Crystal; Symmetry; Functional; Volume per atom [Å³/atom]
rhombohedral ZrTiRu₂Rh₂Al₂; #160; HSE06; 14.4
orthorhombic AgSi₂As₃; #44; HSE06+D3; 21.3